Calculated properties

Formula & Case & Method & Remark & Lower limit of the common logarithm of the W(110)-to-Si$_3$N$_4$ uptake-rate ratio at 350 °C & Orders of magnitude by which uptake on W(110) is faster than on Si$_3$N$_4$ at 350 °C, upper limit \\
\hline
bare W(110) surface versus an amorphous Si$_3$N$_4$ surface with 4.3 NH$_2$ per nm² and 4.3 NH per nm² & initial uptake of triethylaluminium after the inhibitor aniline (100 Pa; a full layer wherever it stays), 10 Pa precursor partial pressure & transition-state theory on optB88-vdW//r2SCAN+rVV10 (no better than guessing on published processes) & r2SCAN+rVV10 missed its lab check on sticking probabilities; first steps on ideal surfaces, not a film's selectivity; one patch of a glass that a learned potential made; the limits are for a further step that takes 1 s or no time; the slab has a lower form; this approach missed its lab check on selectivity; uptake on W(110) may be too high & -1.0 & 0.6 \\